Simulation summary

r2SCAN+rVV10 predicts that monoclinic Ba₂C₃ (C2/m) has a net spin moment of 0.00 μ_B/atom.
DFT-HSE06 predicts that orthorhombic In₂SrO₄ (Pnma) has a net spin moment of 0.00 μ_B/atom.
DFT-HSE06 gives tetragonal ordered Li₃Sb₀.₅As₀.₅ (I4₁/amd) a net spin moment of 0.00 μ_B/atom.
DFT-r2SCAN predicts that orthorhombic IrOsTa (Pnma) has a net spin moment of 0.00 μ_B/atom.
DFT-r2SCAN predicts that tetragonal Fe₄Ni₅S₄ (I4/m) has a net spin moment of 0.00 μ_B/atom.
DFT-HSE06 predicts that tetragonal V₅O₂₀P₃ (P4/n) has a net spin moment of 0.00 μ_B/atom.
DFT-r2SCAN gives Ta4PbC2PS2 (P-6m2) a net spin moment of 0.00 μ_B/atom.
DFT-r2SCAN gives tetragonal WCrSr₂O₆ (I4/m) a net spin moment of 0.20 μ_B/atom.